Calculated properties

PBE gives NbZrTiO$_6$ [P3m1] a D(E) averaged from about 0.2 eV below to about 0.2 eV above E$_F$ of 0.464 states/eV per atom, a near-E$_F$ spin polarization of 99.17 % and a maximum site-projected spin moment of 0.478 μB.
LDA gives rutile WO$_2$ (+3% biaxial strain in (001), no Poisson relaxation) a D(E) averaged from about 0.2 eV below to about 0.2 eV above E$_F$ of 0.249 states/eV per atom, a strain energy per atom of 46.52 meV atom⁻¹ and a mean in-plane normal stress in the tension-positive convention of 21.83 GPa.
r2SCAN gives Sb$_2$GaP$_2$As [P3m1] a D(E) averaged from about 0.2 eV below to about 0.2 eV above E$_F$ of 0.185 states/eV per atom.
PBE predicts that Mn2SeTe [P3m1] (on the lattice of Zn2SeTe) (remark: doubtful) has a D(E) averaged from about 0.2 eV below to about 0.2 eV above E$_F$ of 0.532 states/eV per atom and a near-E$_F$ spin polarization of -50.76 %.